crystal	space group	case	expt.	functional	remark	result
MoO2F	Cm, monoclinic	-	-	r2SCAN+U	-	calculated band gap 0.0 eV
Ga3AlN4	P-43m, cubic	-	Al0.25Ga0.75N (alloy): optical gap 4.2 eV (film, nanostructure, 10 K, approximate absorption edge, waveguide layer in GaN quantum dot heterostructure, photoluminescence excitation)	r2SCAN meta-GGA	-	calculated band gap 2.8 eV
aluminate sodalite Sr4Al6O12Se	-	-	-	r2SCAN meta-GGA	signs depend on the cell's orientation	Pockels coefficient (r41) 1.06 pm/V
Th2N2Te	I4/mmm, tetragonal	positive charge carriers (holes)	-	r2SCAN + spin-orbit coupling	-	highest power factor over relaxation time (with a coefficient of at least 100 microvolt per K, 300 K) 3.1 ×10¹⁰ W/(m K² s); highest power factor over relaxation time (with a coefficient of at least 100 microvolt per K, 600 K) 21 ×10¹⁰ W/(m K² s)
MgTi2O5	Cmc21, orthorhombic	-	-	r2SCAN meta-GGA	-	largest shear thickness coupling k2 1.5 %; largest clamped film e31f 1.15 C/m²; largest harvesting figure 2.6 GPa
BiI2Br	C2/m, monoclinic	for T = 300 K	-	r2SCAN+rVV10	-	median free path (heat carriers) 8.2 nm; median speed (heat carriers) 0.97 km/s; median lifetime (heat carriers) 8.0 ps
Pr4O4Se3	Amm2, orthorhombic	for T = 600 K	-	r2SCAN meta-GGA	-	median speed (heat carriers along the best direction) 1.6 km/s; median lifetime (heat carriers along the best direction) 3.8 ps
CaSc2Pd3	P4/mmm, tetragonal	-	-	r2SCAN meta-GGA	-	plasma energy 5.6 eV; root mean square Fermi speed 0.64 ×10⁶ m/s; coupling weighted logarithmic mean phonon energy 12 meV; coupling weighted root mean square phonon energy 16 meV; lambda times mean square phonon energy 67 meV²; phonon energy below which half of lambda lies 11 meV